{"formula": "N on O's site near the interface of amorphous HfO2 on amorphous In2O3", "case": "5.5 Å into the amorphous In2O3 from interface 1", "xc": "r2SCAN", "remark": "one site in one model; one charge is only metastable; includes a wider rearrangement of the stack; an unsure charge correction; the same calculation in HSE06 missed its lab check", "transition level above valence band of amorphous In2O3 (+5/+4) [eV]": 2.71}